First-principles data

The etch step (*Si)2(*SiCl)SiCl + Br2(g) → (*Si)2SiBrCl + *SiBrCl (Br2 breaking the Si-Si dimer bond) on dimerized Si(100)-(2×1) with one terminal Si-Cl bond per dimer atom (cell area 1.18 nm²) was studied in transition-state theory on HSE06-D3(BJ)//r²SCAN+rVV10 (remark: r2SCAN+rVV10 missed its lab check on barriers; a lower path may exist), where its common logarithm of the rate in s⁻¹ per empty site for crossing the barrier from the gas at 1 Torr and 25 °C equals -7.2, its common logarithm of the rate in s⁻¹ per empty site for crossing the barrier from the gas at 1 Torr and 250 °C equals -3.2, its common logarithm of the rate in s⁻¹ per empty site for crossing the barrier from the gas at 1 Torr and 600 °C equals -1.0, its common logarithm of the rate coefficient in s⁻¹ for crossing the barrier from the adsorbed state at 25 °C equals -0.7, its common logarithm of the rate coefficient in s⁻¹ for crossing the barrier from the adsorbed state at 250 °C equals 4.8 and its common logarithm of the rate coefficient in s⁻¹ for crossing the barrier from the adsorbed state at 600 °C equals 7.7. The etch step (*O)2SiF2 + HBr(g) → (*O)SiBrF2 + *OH (HBr breaking the Si-O back bond; once the site has reacted with 1 HF) on (101) surface of α-cristobalite SiO₂ with a single-silanol density of 4.9 nm⁻² (cell area 1.63 nm²) was studied in transition-state theory on r²SCAN+rVV10 (remark: this method missed its lab check on barriers), where its common logarithm of the rate in s⁻¹ per empty site for crossing the barrier from the gas at 1 Torr and 25 °C equals -17.2, its common logarithm of the rate in s⁻¹ per empty site for crossing the barrier from the gas at 1 Torr and 250 °C equals -9.1, its common logarithm of the rate in s⁻¹ per empty site for crossing the barrier from the gas at 1 Torr and 600 °C equals -4.6, its common logarithm of the rate coefficient in s⁻¹ for crossing the barrier from the adsorbed state at 25 °C equals -13.8, its common logarithm of the rate coefficient in s⁻¹ for crossing the barrier from the adsorbed state at 250 °C equals -2.8 and its common logarithm of the rate coefficient in s⁻¹ for crossing the barrier from the adsorbed state at 600 °C equals 3.1.